Task: estimate the r2SCAN result for the neutral Au vacancy (site 2 of 3) in strontium gold copper silicide (Sr<sub>2</sub>Au<sub>4</sub>CuSi<sub>3</sub>) (P-4m2) (30-site supercell, all Δμ = 0 relative to the elemental phases).
Answer: formation energy 1.18 eV

Q: What does BEEF-vdW give for the neutral Cu vacancy (next to 11 Cu and 1 P) in copper phosphide (Cu<sub>8</sub>P) (I4/mmm) (supercell size: 27 atoms, chemical potential limit: P-rich) (remark: doubtful: it includes the strain energy of another functional's geometry)?
A: The formation energy is 0.74 eV.

Q: What does PBEsol give for neutral P on the Pd site (site 1 of 3) in magnesium palladium phosphide (MgPd<sub>3</sub>P) (P-1) (30-site supercell, all Δμ = 0 relative to the elemental phases)?
A: The formation energy is 1.26 eV.

Q: What does mBEEF give for a neutral Pb vacancy (next to 2 S and 4 Se) in Pb5S2Se3 (Immm) (30-atom cell, from the pure elements) (remark: doubtful: it includes the strain energy of another functional's geometry)?
A: The formation energy is 2.12 eV.

Q: What does r2SCAN give for a neutral S self-interstitial in soluble anhydrite (CaO<sub>4</sub>S) (P6<sub>4</sub>22) (54-site supercell, all Δμ = 0 relative to the elemental phases) (remark: doubtful: the cell isn't fully relaxed)?
A: The formation energy is 2.90 eV.

Task: estimate the PBEsol result for the neutral Y vacancy (next to 2 Ga, 6 Rh and 6 Y) in intermetallic Y<sub>6</sub>Rh<sub>5</sub>Ga (C2/m) (24-site supercell, all Δμ = 0 relative to the elemental phases).
Answer: formation energy 1.73 eV

Task: estimate the r²SCAN+SOC result for a neutral In-on-Zn antisite in Ca3Au4Zn2In2 (P-3m1) (33-atom cell, from the pure elements) (remark: doubtful: it includes the strain energy of another functional's geometry).
Answer: formation energy -0.32 eV

Task: estimate the rVV10 result for neutral Hf on the Zr site (site 2 of 2) in Hf<sub>3</sub>SSe<sub>9</sub>Zr<sub>2</sub> (P3m1) (45-site supercell, all Δμ = 0 relative to the elemental phases).
Answer: formation energy 0.11 eV

Task: estimate the PBEsol result for a neutral Ga self-interstitial in intermetallic In<sub>12</sub>GaSn<sub>3</sub> (P4/mmm) (32-site supercell, all Δμ = 0 relative to the elemental phases).
Answer: formation energy 0.43 eV

Q: What does optB88-vdW give for a neutral Nb self-interstitial in CNb<sub>10</sub>Si<sub>6</sub> (P-31m) (34-site supercell, all Δμ = 0 relative to the elemental phases) (remark: doubtful: it includes the strain energy of another functional's geometry)?
A: The formation energy is 5.08 eV.

Task: estimate the r2SCAN result for neutral interstitial H in barium ruthenium oxide (Ba<sub>2</sub>Ru<sub>3</sub>O<sub>10</sub>) (P-1) (30-site supercell, all Δμ = 0 relative to the elemental phases).
Answer: formation energy -2.00 eV

Task: estimate the BLYP result for a neutral Ir vacancy in Y2Ir3Zn (R-3m) (24-atom cell, from the pure elements) (remark: doubtful: it includes the strain energy of another functional's geometry).
Answer: formation energy 1.84 eV

Task: estimate the rev-vdW-DF2 result for the neutral Se vacancy (site 1 of 2) in SSe<sub>2</sub>TeW<sub>2</sub> (P3m1) (24-site supercell, all Δμ = 0 relative to the elemental phases).
Answer: formation energy 2.98 eV

Task: estimate the HSE06 result for the neutral Ni vacancy in intermetallic YNi<sub>4</sub>In (F-43m) (24-site supercell, all Δμ = 0 relative to the elemental phases) (remark: doubtful: it includes the strain energy of another functional's geometry).
Answer: formation energy 1.34 eV

Q: What does r²SCAN+rVV10 give for the neutral Se vacancy in lithium copper indium selenide (LiCuIn<sub>2</sub>Se<sub>4</sub>) (I-42m) (32-site supercell, all Δμ = 0 relative to the elemental phases)?
A: The formation energy is 2.69 eV.

Task: estimate the r2SCAN result for the neutral Au vacancy (site 2 of 5) in intermetallic TaAu<sub>5</sub> (Amm2) (supercell size: 36 atoms, chemical potential limit: Ta-rich).
Answer: formation energy 1.00 eV